Simulation summary

c-Zr3N4 by HISS → computed band gap 2.05 eV [measured: band gap 1.6 eV (cubic (c-Zr3N4))]